{"compound": "monoclinic Ba2 H7 Tc1", "space_group": "Cm", "method": "PET-OMat-S+D3(BJ) (machine-learned potential)", "mean atomic volume [Å3/atom]": 13.9}
{"compound": "orthorhombic Mg2 S3 Te1 Zn2", "space_group": "Amm2", "system": "at 3 GPa", "method": "PET-OMat-S (machine-learned potential)", "mean atomic volume [Å3/atom]": 22.8}
{"compound": "monoclinic Cl1 N2 Sr2", "space_group": "C2/c", "system": "-1% biaxial strain in the (001) plane", "method": "HISS", "mean atomic volume [Å3/atom]": 19.5}
{"compound": "CsRbTe2", "space_group": "Pmc21", "method": "DFT-LDA", "remark": "doubtful: it relaxed to a cell whose proportions differ from the given one's by over 8%", "mean atomic volume [Å3/atom]": 37.9}
{"compound": "triclinic Br3 Cd1 Cl3 Rb1 Sb1", "space_group": "P1", "method": "OFR2", "mean atomic volume [Å3/atom]": 33.1}
{"compound": "orthorhombic Al1 In1 Sc1 Sn1", "space_group": "Pmmm", "method": "DFT (PBEsol)", "mean atomic volume [Å3/atom]": 20.9}
{"compound": "monoclinic Ge3 Pb1 Si3 Sn1", "space_group": "Pm", "system": "-1.6% biaxial strain in the (001) plane", "method": "DFT (PBEsol)", "mean atomic volume [Å3/atom]": 24.4}
{"compound": "tetragonal Al1 As1 Ga4 N4", "space_group": "I4̄m2", "method": "r2SCAN meta-GGA", "mean atomic volume [Å3/atom]": 13.0}